## Ag at the coincidence interface of Cu(001) with TiN(001), one solute atom per 0.83 nm², matched at 13:9 surface cells, rotated by 33.7°, TiN strained by 1.5% and 1.5%
RPBE results
remark: the same calculation in r2SCAN missed its lab check; an idealized interface, with no sites tried inside the TiN
change in ideal work of separation per segregant atom, Rice-Wang thermodynamic model, segregant on the TiN fracture surface (negative if embrittling): 1.28 eV

## interstitial F at the (114)[1-10] symmetric tilt grain boundary in C11b WSi2, one solute atom per 0.82 nm²
r2SCAN results
remark: not checked against measurements
Rice-Wang strengthening energy per solute atom (positive = strengthening, negative = embrittling), solute in its most stable site on either fracture surface: -3.41 eV
ΔW_sep (solute at its lowest-energy fracture-surface site): -0.67 J/m²
solute segregation energy to the free surface of WSi₂, interstitial bulk reference, most favourable site on either fracture surface (negative favours segregation): -7.03 eV

## Cl_Si at the Σ11 (113)[11̄0] symmetric tilt grain boundary in CaF2-type NiSi₂, Γ = 1/0.72 atoms/nm²
PBEsol results
remark: not checked against measurements
Rice-Wang strengthening energy per solute atom (positive = strengthening, negative = embrittling), solute in its most stable site on either fracture surface: -1.81 eV

## B at the Σ7 (321)[-111] symmetric tilt grain boundary in bcc Mo, one solute atom per 0.93 nm²
RPBE results
remark: only its sign in r2SCAN was checked against measurements
Rice-Wang strengthening energy per solute atom (positive = strengthening, negative = embrittling), solute in its most stable site on either fracture surface: 0.60 eV

## S substituting for Al at the coincidence interface of RuAl(110) with Ta-terminated WC-type TaN(0001), area per solute 1.51 nm², supercell with 6:10 surface cells, rotation angle 24.7°, in-plane strains in TaN of 1.6% and -0.5%
RPBE results
remark: the same calculation in r2SCAN missed its lab check; an idealized interface, with no sites tried inside the TaN; the conductor would break within itself first
change in ideal work of separation per segregant atom, Rice-Wang thermodynamic model, segregant on the TaN fracture surface (negative if embrittling): -1.13 eV

## Zn at the Σ13 (314̄0)[0001] symmetric tilt grain boundary in hcp Ru, Γ = 1/0.83 atoms/nm²
PBEsol results
remark: only its sign in r2SCAN was checked against measurements
change in ideal work of separation per segregant atom, Rice-Wang thermodynamic model, segregant remaining at its as-fractured site (negative if embrittling): -1.00 eV

## Cl substituting for Al at the coincidence interface of NiAl(110) with Si-terminated 3C-SiC(111), one solute atom per 1.16 nm², matched at 10:14 surface cells, rotated by 10.9°, SiC strained by 1.4% and -0.6%
r2SCAN results
remark: this method missed its lab check; an idealized interface, with no sites tried inside the SiC
change in ideal work of separation per segregant atom, Rice-Wang thermodynamic model, segregant on the NiAl fracture surface (negative if embrittling): -1.28 eV
shift in the work of separation per unit interface area due to segregation, for cleavage leaving the solute on NiAl: -0.18 J/m²

## interstitial O at the metastable form of the Σ5 (310)[001] symmetric tilt grain boundary in θ-CuAl2, Γ = 1/0.91 atoms/nm²
PBEsol results
remark: not checked against measurements; a lower structure may exist
Rice-Wang strengthening energy per solute atom (positive = strengthening, negative = embrittling), solute in its most stable site on either fracture surface: -0.09 eV

## interstitial C at the coincidence interface of Pnma NiSi(010) with two sheets of graphene, one solute atom per 1.13 nm², matched at 4:21 surface cells, rotated by 12.6°, graphene strained by 2.4% and 1%
r2SCAN+rVV10 results
remark: the same calculation in r2SCAN missed its lab check; an idealized interface, with no sites tried inside the graphene
change in ideal work of separation per segregant atom, Rice-Wang thermodynamic model, segregant on the NiSi fracture surface (negative if embrittling): -0.02 eV
shift in the work of separation per unit interface area due to segregation, for cleavage leaving the solute on NiSi: 0.00 J/m²

## Al occupying an interfacial Si site in the coincidence-matched Si-terminated CoSi₂(111)/Ta-terminated WC-type TaN(0001) heterostructure, area per solute 0.86 nm², supercell with 7:12 surface cells, rotation angle 10.9°, in-plane strains in TaN of -2.2% and -2.2%
r2SCAN results
remark: this method missed its lab check; an idealized interface, with no sites tried inside the TaN; the conductor would break within itself first
change in ideal work of separation per segregant atom, Rice-Wang thermodynamic model, segregant on the CoSi₂ fracture surface (negative if embrittling): 0.32 eV
shift in the work of separation per unit interface area due to segregation, for cleavage leaving the solute on CoSi₂: 0.06 J/m²

## F at the coincidence interface of Ir(111) with Ti(0001), one solute atom per 1.02 nm², matched at 16:13 surface cells, rotated by 13.9°, Ti strained by 2.7% and 2.7%
RPBE results
remark: the same calculation in r2SCAN missed its lab check; an idealized interface, with no sites tried inside the Ti; the interface's composition is only metastable; a lower structure may exist; a lower, rearranged form isn't counted; the conductor would break within itself first
Rice-Wang ΔW_sep per solute, solute retained on the cleaved Ti surface (< 0 embrittling): -2.16 eV

## C on an interstitial site at the (011) twin boundary in C54-structured TiSi₂, one impurity atom per 1.13 nm², a being the shortest cell edge and c the longest
RPBE results
remark: not checked against measurements; the fracture surfaces are metastable
Rice-Wang strengthening energy per solute atom (positive = strengthening, negative = embrittling), solute in its most stable site on either fracture surface: -1.99 eV

## Ni at the coincidence interface of Ir(111) with Ti-terminated TiN(111), one solute atom per 1.02 nm², matched at 16:13 surface cells, rotated by 13.9°, TiN strained by 0.8% and 0.8%
PBEsol results
remark: the same calculation in r2SCAN missed its lab check; an idealized interface, with no sites tried inside the TiN; the conductor would break within itself first
Rice-Wang ΔW_sep per solute, solute retained on the cleaved Ir surface (< 0 embrittling): 0.04 eV

## Cl at the Σ17 (410)[001] symmetric tilt grain boundary in fcc Cu, one solute atom per 0.79 nm²
PBEsol results
remark: only its sign in r2SCAN was checked against measurements
Rice-Wang strengthening energy per solute atom (positive = strengthening, negative = embrittling), solute in its most stable site on either fracture surface: -2.84 eV

## Mn at the coherent Rh(111)/Ru(0001) interface, area per solute 0.75 nm², surface cell ratio 1:1, relative rotation 0°, residual Ru strain -0.6% / -0.6%
PBEsol results
remark: the same calculation in r2SCAN missed its lab check; an idealized interface, with no sites tried inside the Ru; the conductor would break within itself first
Rice-Wang ΔW_sep per solute, solute retained on the cleaved Ru surface (< 0 embrittling): 1.03 eV

## interstitial F at the Σ9 (221)[11̄0] symmetric tilt grain boundary in CsCl-type NiAl, Γ = 1/0.74 atoms/nm²
PBEsol results
remark: not checked against measurements; the cut leaves faces that lie above the crystal's plain ones
change in ideal work of separation per segregant atom, Rice-Wang thermodynamic model, segregant remaining at its as-fractured site (negative if embrittling): -1.73 eV

## interstitial N at the coincidence interface of Al-terminated θ-CuAl2(001) with TiN(001), area per solute 0.72 nm², supercell with 1:4 surface cells, rotation angle 0°, in-plane strains in TiN of 0.3% and 0.3%
r2SCAN results
remark: this method missed its lab check; an idealized interface, with no sites tried inside the TiN
change in ideal work of separation per segregant atom, Rice-Wang thermodynamic model, segregant on the TiN fracture surface (negative if embrittling): 2.44 eV
shift in the work of separation per unit interface area due to segregation, for cleavage leaving the solute on TiN: 0.54 J/m²

## boron at the coincidence-lattice interface of iridium (111) with the aluminum-terminated (0001) face of α-phase Al₂O₃, area per solute 0.77 nm², supercell with 3:1 surface cells, rotation angle 30°, in-plane strains in Al₂O₃ of -1.1% and -1.1%
PBEsol results
remark: the same calculation in r2SCAN missed its lab check; an idealized interface, with no sites tried inside the Al2O3; the cell's two interfaces act on each other across the thin layer
Rice-Wang ΔW_sep per solute, solute retained on the cleaved Ir surface (< 0 embrittling): 0.31 eV

## substitutional Ag on Si sites at the (110) twin boundary of MnP-type NiSi, Γ = 1/0.68 atoms/nm²
PBEsol results
remark: not checked against measurements; the fracture surfaces are metastable
change in ideal work of separation per segregant atom, Rice-Wang thermodynamic model, segregant remaining at its as-fractured site (negative if embrittling): -0.43 eV

## S substituting for Al at the Σ5 (310)[001] symmetric tilt grain boundary in CsCl-type RhAl, one solute atom per 0.84 nm²
RPBE results
remark: not checked against measurements
Rice-Wang strengthening energy per solute atom (positive = strengthening, negative = embrittling), solute in its most stable site on either fracture surface: -1.96 eV

## C substituting for Si at the Σ9 (221)[1-10] symmetric tilt grain boundary in fluorite CoSi2, Γ = 1/1.27 atoms/nm²
RPBE results
remark: not checked against measurements
change in ideal work of separation per segregant atom, Rice-Wang thermodynamic model, segregant remaining at its as-fractured site (negative if embrittling): 0.15 eV

## interstitial O at the (112)[1-10] symmetric tilt grain boundary in C11b MoSi2, one solute atom per 0.82 nm²
r2SCAN results
remark: not checked against measurements
change in ideal work of separation per segregant atom, Rice-Wang thermodynamic model, segregant remaining at its as-fractured site (negative if embrittling): -1.95 eV
change in the Griffith work of interfacial separation due to the solute (solute left at the site where cleavage finds it): -0.38 J/m²
free-surface segregation energy of an interstitial solute in bulk MoSi₂, solute at its post-cleavage position without relocation (negative if favourable): -3.84 eV

## N at the Σ9 (221)[1-10] symmetric tilt grain boundary in fcc Ir, one solute atom per 0.89 nm²
PBEsol results
remark: only its sign in r2SCAN was checked against measurements
Rice-Wang strengthening energy per solute atom (positive = strengthening, negative = embrittling), solute in its most stable site on either fracture surface: -2.21 eV

## interfacial Ta at coincident Mo(110)/TiN(001), area per solute 0.84 nm², supercell with 12:10 surface cells, rotation angle 26.2°, in-plane strains in TiN of -1.9% and -4.1%
r2SCAN results
remark: this method missed its lab check; an idealized interface, with no sites tried inside the TiN; the fracture surfaces are metastable
change in ideal work of separation per segregant atom, Rice-Wang thermodynamic model, segregant on the TiN fracture surface (negative if embrittling): 5.07 eV
shift in the work of separation per unit interface area due to segregation, for cleavage leaving the solute on TiN: 0.96 J/m²

## Pb at the fcc Au Σ9 (221)[11̄0] symmetric tilt GB, Γ = 1/0.77 atoms/nm²
RPBE results
remark: only its sign in r2SCAN was checked against measurements
change in ideal work of separation per segregant atom, Rice-Wang thermodynamic model, segregant remaining at its as-fractured site (negative if embrittling): -0.53 eV

## interstitial C at the coincidence interface of C54 TiSi2(001) with bcc Ta(110), interface of 6:15 surface cells with one solute atom in each 1.18 nm², lattices rotated 10.7° relative to each other, Ta strain components 1.6% and 0.2%, shortest cell edge a and longest c
RPBE results
remark: the same calculation in r2SCAN missed its lab check; an idealized interface, with no sites tried inside the Ta; the conductor would break within itself first
change in ideal work of separation per segregant atom, Rice-Wang thermodynamic model, segregant on the TiSi₂ fracture surface (negative if embrittling): 0.95 eV

## chlorine at the coincidence-lattice interface of rhodium (111) with the nitrogen-terminated (0001) face of WC-type TaN, area per solute 1.00 nm², supercell with 16:13 surface cells, rotation angle 13.9°, in-plane strains in TaN of 1.5% and 1.5%
RPBE results
remark: the same calculation in r2SCAN missed its lab check; an idealized interface, with no sites tried inside the TaN; the fracture surfaces are metastable
Rice-Wang ΔW_sep per solute, solute retained on the cleaved Rh surface (< 0 embrittling): -3.13 eV

## Ti segregant at the O-terminated Cu(111)/SiO₂(0001) coincidence interface (SiO₂ as α-quartz), area per solute 0.66 nm², supercell with 4:1 surface cells, rotation angle 0°, in-plane strains in SiO₂ of 2.8% and 2.8%
PBEsol results
remark: the same calculation in r2SCAN missed its lab check; an idealized interface, with no sites tried inside the SiO2; the conductor would break within itself first; the bare oxygen-rich face may have a lower form
Rice-Wang ΔW_sep per solute, solute retained on the cleaved Cu surface (< 0 embrittling): 2.66 eV

## Re segregant at the O-terminated Mo(110)/SiO₂(0001) coincidence interface (SiO₂ as α-quartz), area per solute 1.19 nm², supercell with 17:6 surface cells, rotation angle 4.7°, in-plane strains in SiO₂ of -0.9% and -4.3%
PBEsol results
remark: the same calculation in r2SCAN missed its lab check; an idealized interface, with no sites tried inside the SiO2; the partner has distorted; the conductor would break within itself first; the fracture surfaces are metastable; the bare oxygen-rich face may have a lower form
Rice-Wang ΔW_sep per solute, solute retained on the cleaved Mo surface (< 0 embrittling): 0.03 eV

## carbon at the coincidence interface joining Ru(0001) to β-Si₃N₄(0001), area per solute 1.58 nm², supercell with 25:3 surface cells, rotation angle 30°, in-plane strains in Si₃N₄ of 2.6% and 2.6%
r2SCAN results
remark: this method missed its lab check; an idealized interface, with no sites tried inside the Si3N4
Rice-Wang ΔW_sep per solute, solute retained on the cleaved Ru surface (< 0 embrittling): -0.54 eV
Δ(2γ_int), solute on the Ru fracture surface: -0.05 J/m²

## P substituting for Al at the metastable form of the coincidence interface of RuAl(110) with O-terminated α-quartz SiO2(0001), area per solute 1.26 nm², supercell with 10:6 surface cells, rotation angle 0°, in-plane strains in SiO₂ of 1.1% and -1%
RPBE results
remark: the same calculation in r2SCAN missed its lab check; an idealized interface, with no sites tried inside the SiO2; the partner has distorted; the clean interface may be only metastable; the host has moments that may be an artifact; the interface was relaxed in a higher electronic state; the conductor would break within itself first; the fracture surfaces are metastable; the bare oxygen-rich face may have a lower form
change in ideal work of separation per segregant atom, Rice-Wang thermodynamic model, segregant on the RuAl fracture surface (negative if embrittling): -0.33 eV

## F at the coincidence interface of Mo(110) with N-terminated WC-type TaN(0001), one solute atom per 1.05 nm², matched at 15:14 surface cells, rotated by 0.4°, TaN strained by 1.4% and -0.7%
RPBE results
remark: the same calculation in r2SCAN missed its lab check; an idealized interface, with no sites tried inside the TaN; the fracture surfaces are metastable
Rice-Wang ΔW_sep per solute, solute retained on the cleaved Mo surface (< 0 embrittling): -3.95 eV